Simulation summary

formula & system & method & remark & electric quadrupole coupling constant C_Q of the O-17 nucleus [MHz] \\
\hline
low-density amorphous structure of InGaZnO$_{4}$ at 4.75 grams per cubic centimetre & O atom (bonded to 2 In and 1 Ga; 3.57 Å from the defect) at interstitial H (charge +1; as a hydroxyl; nearest metals In at 2.5 Å, In at 2.6 Å, In at 2.7 Å, Zn at 2.9 Å and Ga at 3.2 Å) & LAK on r2SCAN geometries & such values missed their lab check; a learned potential made the glass & 4.51 \\